Calculated properties

Rb₅O₂Cl in #140 / r²SCAN+rVV10 / E_f: -1.41 eV/atom
Fe₄NiIr₇ in #164 / r2SCAN / E_f: -0.05 eV/atom
KAg₂CuSe₂ in #12 / r2SCAN / E_f: -0.50 eV/atom
ScNi in #63 / r2SCAN / E_f: -0.44 eV/atom; vs measured: ScNi (phase not stated): formation enthalpy = -89.3 kJ/mol (298 K, high temperature calorimetry)